Simulation summary

BaNi$_2$Si [P6$_3$/mmc, #194]; PBEsol; V/N 19.2 Å^3/atom
titanium(II) telluride (TiTe) [P4/nmm, #129]; HSE06+D3(BJ); average DOS within approximately ±0.4 eV of the Fermi level 0.493 states/eV per atom
Hf3CuC [Cmcm], (110) surface, 6.3 Å film; r²SCAN; average DOS within approximately ±0.2 eV of the Fermi level 0.660 states/eV per atom
Hf2ZrS4Se2 [P3m1], Br substituting for Se (next to 3 Hf), 1 in 8; HSE06+D3(BJ); substitution energy E$_{sub}$ 0.02 eV